Computed values

compound	symmetry	system	method	(0001) out-of-plane strain [%]
ferroelectric LiNbO$_3$	R3c, No. 161	(0001) biaxial strain, ε = -2%	r²SCAN	1.202
SnGeSi	P$\bar{3}$m1, No. 164	(0001) biaxial strain, ε = +4.5%	r²SCAN	-1.641
rhombohedral WS$_2$	-	(0001) biaxial strain, ε = +1.2%	rev-vdW-DF2	-0.697
Ti2ZnN	P63/mmc	-1% biaxial strain in the (0001) plane	r²SCAN	0.690
MAX-phase V$_2$GaC	-	(0001) biaxial strain, ε = +3%	r²SCAN	-2.342
ordered Sn$_{0.5}$Ge$_{1.5}$C	P3m1, No. 156	(0001) biaxial strain, ε = -1.6%	r²SCAN	0.627
BaMgPH	P6$_3$mc, No. 186	(0001) biaxial strain, ε = -3%	r²SCAN	2.119
La$_2$Ni$_3$Ge	P$\bar{6}$m2, No. 187	(0001) biaxial strain, ε = -0.5%	r²SCAN	0.491
CuGaW$_2$O$_6$	R3, No. 146	(0001) biaxial strain, ε = +0.8%	r²SCAN	-0.713
Ga$_4$C$_3$	R$\bar{3}$m, No. 166	(0001) biaxial strain, ε = -0.8%	HSE06	0.365
Lu$_2$PbI$_2$	R$\bar{3}$m, No. 166	(0001) biaxial strain, ε = -2.25%	r2SCAN+D3(BJ)	1.553
CsRbTeF$_6$	P3, No. 143	(0001) biaxial strain, ε = +0.5%	r²SCAN	-0.500
ordered InP$_{0.5}$As$_{0.5}$	P3m1, No. 156	(0001) biaxial strain, ε = +1.2%	r²SCAN	-0.623
SrCa$_2$F$_6$	P$\bar{3}$1m, No. 162	(0001) biaxial strain, ε = -0.8%	HSE06	1.401
ordered PtS$_{0.75}$Se$_{1.25}$	P3m1, No. 156	(0001) biaxial strain, ε = +3%	r2SCAN+D3(BJ)	-6.292
MgYAu$_2$Cd$_2$	P$\bar{3}$m1, No. 164	(0001) biaxial strain, ε = +0.5%	r²SCAN	-0.413